{"compound": "O vacancy in the interfacial region between Al2O3 and the In-terminated InAs(001) substrate", "system": "(1 Al, 2 In)-coordinated site in InAs, d = 0.2 Å from interface 2, lower cation-terminated (001) face in contact with Al2O3", "method": "TASK", "remark": "one site in one model; one charge is only metastable; includes a wider rearrangement of the stack; not converged with the cell's size; an unsure charge correction; the same calculation in HSE06 missed its lab check", "transition level above valence band of InAs (+2/0) [eV]": 1.07}
{"compound": "interstitial H near the HfO2–InAs(001) interface (In-terminated InAs)", "system": "1.8 Å into the InAs from interface 1, the upper cation-terminated (001) face of InAs against HfO2, bonded to 1 O at charge +1, bonded to 1 In at charge -1", "method": "HSE06", "remark": "one site in one model; one charge is only metastable; this method missed its lab check", "transition level above valence band of InAs (0/-1) [eV]": 0.37, "transition level below conduction band of InAs (0/-1) [eV]": -0.13, "transition level above valence band of amorphous HfO2 (0/-1) [eV]": 2.85, "transition level below conduction band of amorphous HfO2 (0/-1) [eV]": 2.70}